Simulation summary

When the band of the bend of OH bonded to Si (the higher in wavenumber of 2 such; 2 modes per cell) at the reacting site after the step O-SiMe3* + Sn(NMe2)4 → O-Sn(NMe2)3* + SiMe3(NMe2) (earlier: SiMe3(NMe2) binds at O-H and loses NMe2 as HNMe2) on α-cristobalite SiO2(101) with a single-silanol density of 4.9 nm⁻² (1.6 nm² cell) is calculated with GGA-PBEsol (remark: not checked against measurements; the product may have lower forms; rough, from few k-points), the infrared intensity (per cell, summed over both in-plane directions) is 73 km/mol.
When the Ba_Hf–Ti_Hf pair in monoclinic HfO2 (charge -3, spin 1/2, about C1 symmetry, nucleus: Hf with 7 O at 2.03 to 2.26 Å, 3.34 Å from the atom with the most spin) is calculated with PBEsol on HSE06 geometries, the net spin on the atom (in its Voronoi cell) is 0.015 electrons.